We ran DFT-PBEsol on diffusion of Mg along the fcc Cu Σ5 (310)[001] symmetric tilt GB (remark: the same calculation in r2SCAN missed its lab check) and found that its ΔE for moving the solute from its most stable bulk Cu site to the segregation site (negative = downhill) is -0.96 eV.